Calculated properties

Task: estimate the HSE06 on r2SCAN geometries result for an O atom (bonded to 2 In and 1 Zn; 3.63 Å from the defect) at an O vacancy (charge +2; the missing O was bonded to 2 Ga and 3 Zn; nearest metals Zn at 2.1 Å, Ga at 2.2 Å, Zn at 2.4 Å, Zn at 2.4 Å and Ga at 2.8 Å) in InGaZnO4 (amorphous, low density, 5.53 g/cm³) (remark: such values missed their lab check; a learned potential made the glass; includes a lasting rearrangement of the glass).
Answer: oxygen-17 quadrupolar coupling C_Q 5.13 MHz